clean Si(001)-(2×1) surface, reaction SiH3Cl(g) → SiH2Cl* + H* (dissociative adsorption) at neighbouring atoms of two dimers in one row (bare Si and bare Si), cell cross-section 2.36 nm² parallel to the surface
functional: transition-state theory on rev-vdW-DF2//r2SCAN+rVV10
remark: r2SCAN+rVV10 missed its lab check on barriers; the path was followed in a higher electronic state
log10 of the rate constant of crossing the barrier in s⁻¹ (from the adsorbed state, 800 °C): 11.2
log10 of the rate constant of crossing the barrier in s⁻¹ (from the adsorbed state, 1000 °C): 11.5

α-cristobalite SiO₂(101) surface with 4.9 single silanols/nm², etch step (*NH)(*O)2SiF + HF(g) + NH3(g) → (*NH)(*O)SiF2 + *OH + NH3(g) (HF breaking the Si-O back bond, with NH3 as the proton's relay; NH in place of one of the site's O neighbours), computational cell spanning 1.63 nm² in the surface plane
functional: transition-state theory on RPBE//r2SCAN+rVV10
remark: r2SCAN+rVV10 missed its lab check on barriers; a barrierless path may exist; a lower adsorbed state, with the proton already passed, may exist; the products lie above the transition state; the saddle may be that of another motion
log10 of the rate constant of crossing the barrier in s⁻¹ (from the adsorbed state, 25 °C): -9.4
log10 of the rate constant of crossing the barrier in s⁻¹ (from the adsorbed state, 250 °C): 0.0
log10 of the rate constant of crossing the barrier in s⁻¹ (from the adsorbed state, 600 °C): 5.0

Si(001)-(2×1) with all other surface sites capped by H, reaction PH2* + H* → PH* + H2(g) (elimination from an adsorbed fragment; the group's H leaves with the other site's H) at the two atoms of one dimer (Ge-PH2 and Ge-H), cell cross-section 2.36 nm² parallel to the surface
functional: transition-state theory on RPBE//r2SCAN+rVV10
remark: not checked against measurements; a spin crossing wasn't calculated
log10 of the rate constant of crossing the barrier in s⁻¹ (400 °C): 0.1
log10 of the rate constant of crossing the barrier in s⁻¹ (600 °C): 3.4
log10 of the rate constant of crossing the barrier in s⁻¹ (800 °C): 5.4
log10 of the rate constant of crossing the barrier in s⁻¹ (1000 °C): 6.8

β-Si₃N₄(0001) substrate with reactive-site densities of 6.0 NH₂/nm² and 6.0 NH/nm², reaction N-AlEt2* + NH3 → N-AlEt(NH2)* + C2H6 (co-reactant's ligand exchange; following N-H* + AlEt3 → N-AlEt2* + C2H6; the grafted Al is bonded to one N and two NH2 of the surface), cell cross-section 1.50 nm² parallel to the surface
functional: transition-state theory on r2SCAN+rVV10
remark: this method missed its lab check on barriers; a higher saddle may lie on the way; a lower path may exist
log10 of the rate constant of crossing the barrier in s⁻¹ (from the adsorbed state, 300 °C): -2.7
log10 of the rate constant of crossing the barrier in s⁻¹ (from the adsorbed state, 400 °C): -0.5

H-passivated Ge(111), one H per top Ge, reaction Ge-H* + HfCl4 → Ge-HfCl3* + HCl (ligand exchange on a hydrogen-ended surface), cell cross-section 1.25 nm² parallel to the surface
functional: transition-state theory on rev-vdW-DF2//r2SCAN+rVV10
remark: not checked against measurements
log10 of the rate constant of crossing the barrier in s⁻¹ (from the adsorbed state, 300 °C): -1.7
log10 of the rate constant of crossing the barrier in s⁻¹ (from the adsorbed state, 400 °C): 0.4

α-Al₂O₃(0001), hydroxylated, 15.3 bridging OH groups/nm², reaction O-H* + SiH2(NEt2)2 → O-SiH2(NEt2)* + HNEt2 (first ligand exchange), cell cross-section 1.37 nm² parallel to the surface
functional: transition-state theory on r2SCAN+rVV10
remark: this method missed its lab check on barriers
log10 of the rate constant of crossing the barrier in s⁻¹ (from the adsorbed state, 100 °C): 5.1
log10 of the rate constant of crossing the barrier in s⁻¹ (from the adsorbed state, 200 °C): 6.5
log10 of the rate constant of crossing the barrier in s⁻¹ (from the adsorbed state, 300 °C): 7.4
log10 of the rate constant of crossing the barrier in s⁻¹ (from the adsorbed state, 400 °C): 8.1

H-terminated Si(001)-(2×1) with one subsurface P atom directly below the reaction site, reaction Si2H6(g) + H* → SiH3* + SiH4(g) (exchange with a surface group; the molecule's Si atom gives one of its own H atoms to the leaving group, and takes the surface's) at a surface Si atom, cell cross-section 2.36 nm² parallel to the surface
functional: transition-state theory on HSE06-D3(BJ)//r2SCAN+rVV10
remark: not checked against measurements; its electronic state is in doubt
log10 of the rate constant of crossing the barrier in s⁻¹ (from the adsorbed state, 800 °C): 4.0
log10 of the rate constant of crossing the barrier in s⁻¹ (from the adsorbed state, 1000 °C): 5.4

amorphous InGaZnO₄ with a surface OH concentration of 6.9 per nm², reaction O-H* + O-AlMeCl* → (O)2AlCl* + CH4 (later ligand exchange; following O-H* + AlMe2Cl → O-AlMeCl* + CH4; the grafted Al is bonded to one O and one OH of the surface), cell cross-section 1.16 nm² parallel to the surface
functional: transition-state theory on r2SCAN+rVV10
remark: this method missed its lab check on barriers; one patch of a glass that a learned potential made
log10 of the rate constant of crossing the barrier in s⁻¹ (100 °C): -2.8
log10 of the rate constant of crossing the barrier in s⁻¹ (200 °C): 0.7
log10 of the rate constant of crossing the barrier in s⁻¹ (300 °C): 2.9
log10 of the rate constant of crossing the barrier in s⁻¹ (400 °C): 4.5